At the r2SCAN meta-GGA level, NiAs-type MgTe [No. 194] (-1.5% (11-20) biaxial strain) shows a unit cell dimension c of 6.762 Å, a mass per unit volume of 4.880 g/cc, a nearest-neighbor distance averaged over all atoms of 2.934 Å, a minimum first-shell coordination distance d_min of Te of 2.934 Å, a longest Te–X distance (X = first-shell neighbor) of 2.969 Å and a lattice strain perpendicular to the (11-20) planes of 1.198 %. In the lab, unstrained MgTe (wurtzite, P63mc) shows a density of 3.85 g/cm³. At the r2SCAN meta-GGA level, MgSiPAs [No. 24] shows a hole conductivity effective mass (directional harmonic mean) of 0.318 m_e, a VRH shear modulus G of 35.35 GPa, a VRH-averaged elastic modulus E of 91.27 GPa, an isotropic Poisson ratio (VRH) of 0.291 and a longitudinal sound velocity vl (polycrystalline) of 6.337 km s⁻¹.